Compound; Space group; Functional; Formation energy [eV per atom]; measured
C6H8N12Zn; #2; r²SCAN+rVV10; 0.1; -
calcium silver nitride (Ca6Ag16N); #229; DFT (r2SCAN); -0.3; -
Pb5MgTi2Nb2O15; #8; DFT (r2SCAN); -2.4; -
ordered BaTe0.2Se0.8; #71; r²SCAN+rVV10; -2.3; -
Li2Ga3SbO8; #166; DFT (r2SCAN); -2.0; -
Ca2YPaO6; R3; DFT (r2SCAN); -3.7; -
cadmium tin arsenide (CdSnAs2); #115; r²SCAN+rVV10; -0.2; CdSnAs2 (I-42d): formation enthalpy -60.7 kJ/mol
CsLaZnSe3; Cmcm; r²SCAN+rVV10; -1.7; -
V3MnIr4; Cmmm; DFT (r2SCAN); -0.5; -
HgNpO2(TeO3)2; #12; r²SCAN+rVV10; -1.7; -
intermetallic La3IrIn; #8; DFT (r2SCAN); -0.6; -
KHoMo2O8; Pbcn; DFT (r2SCAN); -2.7; -
barium zinc neptunium oxide (BaZnNpO5); #15; DFT (r2SCAN); -2.8; -
intermetallic Ca2Cu15Ga2; #166; DFT (r2SCAN); -0.1; -
calcium gold nitride (Ca6Au2N); #14; DFT (r2SCAN); -0.7; -
bismuth chromium selenide (Bi2CrSe4); #12; r²SCAN+rVV10; -0.5; -
C5H5AgN2O4; #15; r²SCAN+rVV10; -0.3; -
ordered In0.7Ga0.3; #2; DFT (r2SCAN); 0.0; -
intermetallic AgIn8Ga2; #71; DFT (r2SCAN); 0.1; -
cesium copper niobium telluride (Cs2CuNbTe4); #70; r²SCAN+rVV10; -0.8; -
strontium copper silicide (SrCu2Si2); #139; DFT (r2SCAN); -0.4; -
Au5Ge2Bi2; C2/m; DFT (r2SCAN); 0.1; -
lithium niobium selenide (Li3NbSe4); #31; r²SCAN+rVV10; -1.1; -
Rb3GdI6; C2; r²SCAN+rVV10; -1.6; -